Simulation summary

Ge2Ga2S5 in P-3m1, -1.2% biaxial strain in the (0001) plane; rev-vdW-DF2; computed band-gap energy 0.00 eV